[DFT-HSE06] near-interface Ge dangling-bond defect in GeO2/Ge(001) (three Ge neighbors) after substitution of P for the undercoordinated atom, Ge side of interface 1, d = 0.8 Å (remark: one site in one model; not checked against measurements): passivation reaction energy (negative if exothermic) exchanging atoms with black P and Ge (Fermi level at mid-gap of Ge) = -0.70 eV